DFT results

Q: What does RPBE + defect scattering theory give for OsSi (osmium monosilicide) [Pm$\bar{3}$m] (remark: not checked against measurements; may not be converged with the cell's size; spin-orbit coupling would change it)?
A: The residual resistivity per at.% excess Os in the dilute limit, with Si vacancies as the compensating defect is 14.0 micro-ohm cm and the residual resistivity per at.% excess Si in the dilute limit, with Os vacancies as the compensating defect is 8.18 micro-ohm cm.